DFT results

## HfZrIr₂Ni₂ (Pm)
AM05 results
remark: doubtful: it includes the strain energy of another functional's geometry
energy of mixing from HfIrNi and ZrIrNi in the Cmcm structure: 0.912 meV/atom